Simulation summary

Formula; System; Theory; Remark; Result
H_i near the a-HfO2/a-Al2O3 interface; 1.0 Å inside a-Al2O3 from interface 1, coordinated by 1 O (q = +1) or by 1 Al and 1 Hf (q = -1); HISS; "one site in one model; the same calculation in HSE06 missed its lab check"; Et − Ev (+1/-1), a-HfO2 4.33 eV
V_O–Cl complex near the a-HfO2/a-SiO2 interface; 2.7 Å into the a-HfO2 from interface 1; TASK; "one site in one model; the glass itself may hold the carrier; the same calculation in HSE06 missed its lab check"; "Et − Ev (0/-1), a-HfO2 4.42 eV; Et − Ev (-1/-3), a-HfO2 4.51 eV"